| crystal | space group | system | method | CBM depth below vacuum [eV] |
|---|---|---|---|---|
| ZnInAsSe | R3m | (11-20) slab, 8.3 Å film | r2SCAN | 3.88 |
| K2Pb2Ge2O7 | P-3 | (10-10) slab, 15.0 Å film | MS0 | 2.07 |
| Cu2SnBr6 | - | neutral Sn-on-Cu antisite in a sheet, 36-atom cell | HISS | 5.44 |
| InBiSe2 | R-3m | (10-10) surface, 11.0 Å film | HISS+SOC | 4.44 |